First-principles data

Within r2SCAN meta-GGA, a (21-31)-oriented surface of Bi6SeO12 [#148] is found to have a surface energy of 0.39 J/m2.
A (111)-oriented surface of pentaniobium trisilicide [#140] was studied in r2SCAN meta-GGA, where its surface energy equals 2.69 J/m2.
Within r²SCAN+D4, a (001)-oriented surface of W6PoSe5S6 [#12] is found to have a surface energy of 0.16 J/m2.
A (102)-oriented surface of β-BaZn2As2 was studied in r2SCAN meta-GGA, where its surface energy equals 0.54 J/m2.
A (011)-oriented surface of La2Ru3Ge5 [#72] was studied in r2SCAN meta-GGA, where its surface energy equals 1.34 J/m2.
Within r2SCAN meta-GGA, the (110) surface of Ba24AgN8F23 [Cm] is found to have a surface energy of 0.32 J/m2.
A (110)-oriented surface of TaW3B4 [#44] was studied in r2SCAN meta-GGA, where its surface energy equals 2.72 J/m2.
Within r2SCAN meta-GGA, a (001)-oriented surface of chalcopyrite-type ZGP is found to have a surface energy of 1.00 J/m2.
The (401) surface of GdBi7In8S24 [Cm] was studied in r2SCAN meta-GGA, where its surface energy equals 0.30 J/m2.
Within r2SCAN meta-GGA, a (2-1-16)-oriented surface of CoNiSi2 [#146] (non-spin-polarized) is found to have a surface energy of 1.55 J/m2.
The (100) surface of Ga2AlRhO6 [P21/m] was studied in r2SCAN meta-GGA, where its surface energy equals 0.92 J/m2.
Within r2SCAN meta-GGA, a (110)-oriented surface of zinc cyanamide [#122] is found to have a surface energy of 0.42 J/m2.